Calculated properties

Task: estimate the HSE06 result for the (0 1 0) facet of Mo2C (Pnnm) (film 5.2 angstroms in thickness).
Answer: average DOS within approximately ±0.2 eV of the Fermi level 0.639 states/eV per atom

Q: What does HSE06 give for the (1 1 0) facet of CoCu3Al4 (P4/mmm) (film 4.1 angstroms in thickness)?
A: The average DOS within approximately ±0.2 eV of the Fermi level is 0.228 states/eV per atom and the maximum local spin moment is 1.655 μ_B.